Calculated properties

Within hybrid DFT (HSE06), a (100)-oriented YMn2Ge2 surface in I4/mmm, #139 (t_film = 7.8 Å) is found to have a calculated band-gap energy of 0.0 eV.
Hf at the Sc position (3-fold site) in Sc3C2Sb in P6_3/mmc, #194 (1-in-18 replacement) was studied in DFT (r2SCAN), where its cell length a equals 3.373 Å, its cell length c equals 20.28 Å, its mean distance between the dopant and its 3 nearest neighbours equals 2.154 Å and its volumetric strain based on volume per atom equals 0.239 %.
Cd substituting for Ga in GaSn2Sb in I-42d (1 in 8) was studied in SevenNet-l3i5 (machine-learned potential), where its ΔE_sub equals 0.3 eV.
Na at the Si position in L21 MnCo2Si (1-in-8 replacement) was studied in DFT (r2SCAN), where its ΔE_sub equals 5.3 eV.
LaPtSi2 in Cmcm was studied in DFT (r2SCAN), where its heat of formation equals -1.1 eV atom⁻¹.
Pt at the Sn position in Cu3Sn in P6_3/mmc, #194 (1-in-6 replacement) was studied in r2SCAN+rVV10 (remark: doubtful), where its ΔE_sub equals -0.3 eV.
Within DFT (r2SCAN), a sheet of Sc2PTe2 is found to have a cell length a of 3.804 Å and a distance between the outermost atomic planes of 6.868 Å.
TiMoC in I4_1md, #109 was studied in PET-OMat-S (machine-learned potential), where its elastic stiffness constant C44 equals 50.51 GPa, its Poisson's ratio (Hill) equals 0.377, its longitudinal wave speed c_L in a polycrystal equals 6.344 km s⁻¹, its polycrystalline transverse sound velocity equals 2.816 km s⁻¹ and its Debye temperature derived from elastic moduli equals 403.1 K.
A neutral O interstitial in La2Au3AgSi4 in P-4m2 (30-atom cell, from the pure elements) was studied in r2SCAN+rVV10, where its formation enthalpy equals -2.6 eV.
Within DFT (r2SCAN), Ga at the Al position in Hf2PtAl2 in P4/mbm, #127 (1-in-16 replacement) is found to have a ΔE_sub of -0.1 eV.
a (110)-oriented SrY4In5 surface in P4/mmm, #123 (t_film = 8.0 Å) was studied in DFT (r2SCAN), where its average nearest-neighbor distance equals 3.245 Å, its vertical distance between the film's topmost and bottommost nuclei equals 6.112 Å and its shortest interatomic contact equals 3.173 Å.
In at the Sn position in Y4SnBi2 in I-42d, #122 (1-in-4 replacement) was studied in PET-OMAD-S (machine-learned potential), where its ΔE_sub equals 0.8 eV.